Computed values

* orthorhombic YAl [#63], anti-site disordering, long-range order parameter 0.75, where 1 is ordered and 0 random: PBEsol (remark: even the perfect host changes shape in PBEsol, so it may not keep this structure; the lattice partly rebuilt itself on relaxing; a cell changed shape, which a film might not allow) typical nearest-neighbour Al–Al separation 2.68 Å, typical dNN(Al→Y) 3.01 Å, typical nearest-neighbour Y–Y separation 3.34 Å